Simulation summary

crystal	case	theory	remark	result
non-crystalline In-Zn oxide of metal composition In:Zn = 1:3	O atom (bonded to 2 In and 2 Zn at 2.00 to 2.34 Å), defect-free, melt-quenched sample 4	r2SCAN with semicore states	such values missed their lab check; a learned potential made the glass	¹⁷O quadrupole coupling C_Q (eQV_zz/h) -1.57 MHz
amorphous indium gallium zinc oxide with an atomic ratio of In:Ga:Zn = 3:1:2	O atom (bonded to 1 In and 3 Zn; 3.76 Å from the defect) at an O vacancy holding two H (charge 0; as two H on metals; the missing O was bonded to 2 In and 1 Ga; nearest metals Ga at 1.8 Å, In at 2.1 Å, In at 2.4 Å, Ga at 3.4 Å and Zn at 3.5 Å)	LAK on r2SCAN geometries	such values missed their lab check; a learned potential made the glass; the sign means little, as η is near 1	¹⁷O quadrupole coupling C_Q (eQV_zz/h) 2.28 MHz
amorphous In-Ga-Zn oxide (In:Ga:Zn = 2:1:1)	O atom (bonded to 1 In, 1 Ga and 1 Zn; to 2 In, 1 Ga and 1 Zn without the defect; 3.09 Å from the defect) at interstitial H (charge -1; as H on metal; nearest metals Zn at 1.7 Å, In at 1.9 Å, In at 2.6 Å, Zn at 2.7 Å and In at 3.0 Å)	HSE06 on r2SCAN geometries	such values missed their lab check; a learned potential made the glass; usually not the lowest form at this charge	¹⁷O quadrupole coupling C_Q (eQV_zz/h) 3.95 MHz
amorphous indium gallium zinc oxide with an atomic ratio of In:Ga:Zn = 5:1:3	O atom (bonded to 2 In and 2 Zn at 1.94 to 2.37 Å), defect-free, melt-quenched sample 4	HSE06 on r2SCAN geometries	such values missed their lab check; a learned potential made the glass	¹⁷O quadrupole coupling C_Q (eQV_zz/h) 2.48 MHz
amorphous InGaZnO4 of low density (4.75 g/cm³)	O atom (bonded to 2 In and 1 Zn at 1.91 to 2.10 Å), defect-free, quenched sample 8	r2SCAN	such values missed their lab check; a learned potential made the glass	¹⁷O quadrupole coupling C_Q (eQV_zz/h) 3.74 MHz; EFG tensor asymmetry 0.60
amorphous-phase In$_{2}$O$_{3}$	O atom (bonded to 3 In; 1.69 Å from the defect) at interstitial H (charge -1; as a hydroxyl; nearest metals In at 2.2 Å, In at 2.4 Å, In at 2.5 Å, In at 3.0 Å and In at 3.4 Å)	LAK on r2SCAN geometries	such values missed their lab check; a learned potential made the glass; it may ionize in a larger cell; metals trap two of the electrons, and in HSE06 such forms are almost never as stable as charge +1	¹⁷O quadrupole coupling C_Q (eQV_zz/h) 5.25 MHz
non-crystalline In-Ga oxide of metal composition In:Ga = 1:5	O atom (bonded to 1 In and 2 Ga at 1.85 to 2.10 Å), defect-free, melt-quenched sample 2	LAK on r2SCAN geometries	such values missed their lab check; a learned potential made the glass	¹⁷O quadrupole coupling C_Q (eQV_zz/h) 4.42 MHz
amorphous In-Ga-Zn oxide (In:Ga:Zn = 10:1:1)	O atom (bonded to 4 In; 3.00 Å from the defect) at an O vacancy holding one H (charge +1; as H on metal; the missing O was bonded to 4 In; nearest metals In at 2.1 Å, In at 2.2 Å, In at 2.3 Å, In at 2.6 Å and In at 3.5 Å)	HSE06 on r2SCAN geometries	such values missed their lab check; a learned potential made the glass	¹⁷O quadrupole coupling C_Q (eQV_zz/h) 1.60 MHz
amorphous In-Ga-Zn oxide (In:Ga:Zn = 1:3:2)	O atom (bonded to 2 Ga and 1 Zn at 1.84 to 1.97 Å) (the higher in coupling of 2 such), defect-free, quenched sample 3	HSE06 on r2SCAN geometries	such values missed their lab check; a learned potential made the glass	¹⁷O quadrupole coupling C_Q (eQV_zz/h) 4.52 MHz
non-crystalline In-Ga oxide of metal composition In:Ga = 3:1	O atom (bonded to 3 In and 1 Ga; 3.01 Å from the defect) at interstitial H (charge +1; as a hydroxyl; nearest metals In at 2.5 Å, In at 2.7 Å, In at 2.7 Å, Ga at 2.8 Å and Ga at 2.9 Å)	LAK on r2SCAN geometries	such values missed their lab check; a learned potential made the glass; includes a lasting rearrangement of the glass	¹⁷O quadrupole coupling C_Q (eQV_zz/h) 2.60 MHz
non-crystalline In-Zn oxide of metal composition In:Zn = 1:1	O atom (bonded to 1 In and 3 Zn; 3.34 Å from the defect) at an O vacancy (charge 0; the missing O was bonded to 1 In and 3 Zn; nearest metals Zn at 1.4 Å, Zn at 1.8 Å, Zn at 1.9 Å, In at 2.3 Å and Zn at 3.0 Å)	r2SCAN	such values missed their lab check; a learned potential made the glass	¹⁷O quadrupole coupling C_Q (eQV_zz/h) 2.07 MHz; EFG tensor asymmetry 0.37
amorphous indium gallium zinc oxide with an atomic ratio of In:Ga:Zn = 1:4:1	O atom (bonded to 1 In, 1 Ga and 2 Zn; 2.65 Å from the defect) at an O vacancy holding one H (charge -1; as H on metal; the missing O was bonded to 1 In and 2 Ga; nearest metals Ga at 1.5 Å, In at 1.6 Å, Ga at 2.3 Å, Ga at 3.3 Å and Zn at 3.6 Å)	r2SCAN	such values missed their lab check; a learned potential made the glass; metals trap two of the electrons, and in HSE06 such forms are almost never as stable as charge +1	¹⁷O quadrupole coupling C_Q (eQV_zz/h) 2.29 MHz; EFG tensor asymmetry 0.54
amorphous-phase Ga$_{2}$O$_{3}$	O atom (bonded to 3 Ga; 3.16 Å from the defect) at interstitial H (charge -1; as a hydroxyl; nearest metals Ga at 2.5 Å, Ga at 2.5 Å, Ga at 2.8 Å, Ga at 3.0 Å and Ga at 3.0 Å)	HSE06 on r2SCAN geometries	such values missed their lab check; a learned potential made the glass; metals trap two of the electrons, and in HSE06 such forms are almost never as stable as charge +1; includes a lasting rearrangement of the glass	¹⁷O quadrupole coupling C_Q (eQV_zz/h) 5.70 MHz
amorphous indium gallium zinc oxide with an atomic ratio of In:Ga:Zn = 2:3:1	O atom (bonded to 2 In and 1 Ga; 3.71 Å from the defect) at an O vacancy (charge 0; the missing O was bonded to 2 In and 1 Ga; nearest metals In at 2.2 Å, In at 2.3 Å, Ga at 2.9 Å, In at 3.0 Å and Zn at 3.4 Å)	HSE06 on r2SCAN geometries	such values missed their lab check; a learned potential made the glass; it may ionize in a larger cell	¹⁷O quadrupole coupling C_Q (eQV_zz/h) 4.36 MHz
non-crystalline In-Ga oxide of metal composition In:Ga = 2:1	O atom (bonded to 1 In and 2 Ga; 2.44 Å from the defect) at an O vacancy holding one H (charge +1; as H on metal; the missing O was bonded to 3 In and 1 Ga; nearest metals In at 2.1 Å, Ga at 2.1 Å, In at 2.4 Å, In at 2.6 Å and In at 3.3 Å)	r2SCAN	such values missed their lab check; a learned potential made the glass	¹⁷O quadrupole coupling C_Q (eQV_zz/h) 5.08 MHz; EFG tensor asymmetry 0.34
non-crystalline Ga-Zn oxide of metal composition Ga:Zn = 1:2	O atom (neighbours Ga at 1.86 Å (which has 4 O), Ga at 1.88 Å (4 O), Zn at 2.11 Å (4 O); 2.46 Å from the defect) at interstitial H (charge -1; as H on metal; nearest metals Zn at 1.6 Å, Zn at 1.8 Å, Ga at 2.8 Å, Ga at 2.9 Å and Ga at 3.1 Å)	r2SCAN	such values missed their lab check; a learned potential made the glass; usually not the lowest form at this charge	¹⁷O quadrupole coupling C_Q (eQV_zz/h) 6.37 MHz; EFG tensor asymmetry 0.63
amorphous In-Ga-Zn oxide (In:Ga:Zn = 2:1:2)	O atom (bonded to 2 Ga and 2 Zn; 3.02 Å from the defect) at an O vacancy (charge 0; the missing O was bonded to 3 In and 1 Ga; nearest metals Ga at 1.6 Å, In at 1.9 Å, In at 2.4 Å, In at 2.4 Å and Ga at 3.5 Å)	r2SCAN	such values missed their lab check; a learned potential made the glass	¹⁷O quadrupole coupling C_Q (eQV_zz/h) 2.49 MHz; EFG tensor asymmetry 0.26
amorphous indium gallium zinc oxide with an atomic ratio of In:Ga:Zn = 3:1:1	O atom (bonded to 4 In at 2.13 to 2.35 Å), defect-free, melt-quenched sample 1	LAK on r2SCAN geometries	such values missed their lab check; a learned potential made the glass	¹⁷O quadrupole coupling C_Q (eQV_zz/h) 3.24 MHz
non-crystalline In-Ga oxide of metal composition In:Ga = 1:1	O atom (bonded to 1 In and 2 Ga; 3.76 Å from the defect) at an O vacancy (charge +2; the missing O was bonded to 3 In and 1 Ga; nearest metals In at 2.2 Å, Ga at 2.3 Å, In at 2.5 Å, In at 2.6 Å and Ga at 3.8 Å)	LAK on r2SCAN geometries	such values missed their lab check; a learned potential made the glass	¹⁷O quadrupole coupling C_Q (eQV_zz/h) 4.29 MHz
amorphous indium gallium zinc oxide with an atomic ratio of In:Ga:Zn = 1:2:1	O atom (bonded to 1 In, 1 Ga and 2 Zn at 1.88 to 2.35 Å), defect-free, melt-quenched sample 3	LAK on r2SCAN geometries	such values missed their lab check; a learned potential made the glass	¹⁷O quadrupole coupling C_Q (eQV_zz/h) 1.55 MHz
amorphous In-Ga-Zn oxide (In:Ga:Zn = 5:1:6)	O atom (neighbours Zn at 1.91 Å (which has 3 O), Zn at 1.97 Å (4 O), Zn at 2.03 Å (4 O), Zn at 2.07 Å (4 O); 2.57 Å from the defect) at an O vacancy holding one H (charge -1; as H on metal; the missing O was bonded to 1 In, 1 Ga and 2 Zn; nearest metals Zn at 2.0 Å, In at 2.1 Å, Zn at 2.3 Å, Ga at 2.4 Å and Zn at 2.9 Å)	HSE06 on r2SCAN geometries	such values missed their lab check; a learned potential made the glass; it may ionize in a larger cell; metals trap two of the electrons, and in HSE06 such forms are almost never as stable as charge +1; the sign means little, as η is near 1	¹⁷O quadrupole coupling C_Q (eQV_zz/h) 1.63 MHz; EFG tensor asymmetry 0.98
non-crystalline Ga-Zn oxide of metal composition Ga:Zn = 5:1	O atom (bonded to 3 Ga; 3.23 Å from the defect) at interstitial H (charge +1; as a hydroxyl; nearest metals Ga at 2.5 Å, Ga at 2.5 Å, Zn at 2.6 Å, Zn at 2.9 Å and Ga at 3.1 Å)	HSE06 on r2SCAN geometries	such values missed their lab check; a learned potential made the glass	¹⁷O quadrupole coupling C_Q (eQV_zz/h) 4.95 MHz
amorphous indium gallium zinc oxide with an atomic ratio of In:Ga:Zn = 1:1:4	O atom (bonded to 1 In, 1 Ga and 1 Zn; 3.76 Å from the defect) at an O vacancy holding one H (charge +1; as H on metal; the missing O was bonded to 1 Ga and 2 Zn; nearest metals Ga at 1.7 Å, Zn at 1.9 Å, Zn at 2.9 Å, Ga at 3.4 Å and Zn at 3.4 Å)	HSE06 on r2SCAN geometries	such values missed their lab check; a learned potential made the glass	¹⁷O quadrupole coupling C_Q (eQV_zz/h) 5.36 MHz
amorphous indium gallium zinc oxide with an atomic ratio of In:Ga:Zn = 1:3:6	O atom (bonded to 1 In, 1 Ga and 2 Zn; 2.92 Å from the defect) at an O vacancy holding one H (charge -1; as H on metal; the missing O was bonded to 1 In, 1 Ga and 2 Zn; nearest metals Ga at 1.9 Å, Zn at 2.0 Å, Zn at 2.3 Å, In at 2.9 Å and Zn at 3.5 Å)	HSE06 on r2SCAN geometries	such values missed their lab check; a learned potential made the glass; it may ionize in a larger cell; metals trap two of the electrons, and in HSE06 such forms are almost never as stable as charge +1	¹⁷O quadrupole coupling C_Q (eQV_zz/h) -2.08 MHz
non-crystalline In-Ga oxide of metal composition In:Ga = 1:2	O atom (bonded to 2 In and 1 Ga; to 1 In and 2 Ga without the defect; 2.31 Å from the defect) at interstitial H (charge -1; as a hydroxyl; nearest metals Ga at 2.5 Å, In at 2.6 Å, Ga at 2.6 Å, In at 2.8 Å and Ga at 2.9 Å)	r2SCAN	such values missed their lab check; a learned potential made the glass; metals trap two of the electrons, and in HSE06 such forms are almost never as stable as charge +1; includes a lasting rearrangement of the glass	¹⁷O quadrupole coupling C_Q (eQV_zz/h) 6.58 MHz; EFG tensor asymmetry 0.37
amorphous indium gallium zinc oxide with an atomic ratio of In:Ga:Zn = 3:2:1	O atom (bonded to 3 In and 1 Ga; 3.19 Å from the defect) at an O vacancy (charge +2; the missing O was bonded to 2 In and 1 Ga; nearest metals In at 2.0 Å, In at 2.4 Å, Ga at 2.6 Å, Ga at 3.0 Å and Ga at 3.4 Å)	HSE06 on r2SCAN geometries	such values missed their lab check; a learned potential made the glass	¹⁷O quadrupole coupling C_Q (eQV_zz/h) -4.15 MHz
amorphous indium gallium zinc oxide with an atomic ratio of In:Ga:Zn = 4:2:3	O atom (bonded to 2 In, 1 Ga and 1 Zn at 1.88 to 2.43 Å), defect-free, melt-quenched sample 2	HSE06 on r2SCAN geometries	such values missed their lab check; a learned potential made the glass; the sign means little, as η is near 1	¹⁷O quadrupole coupling C_Q (eQV_zz/h) 1.64 MHz
non-crystalline In-Zn oxide of metal composition In:Zn = 5:1	O atom (bonded to 3 In at 2.13 to 2.20 Å), defect-free, melt-quenched sample 1	LAK on r2SCAN geometries	such values missed their lab check; a learned potential made the glass	¹⁷O quadrupole coupling C_Q (eQV_zz/h) 1.93 MHz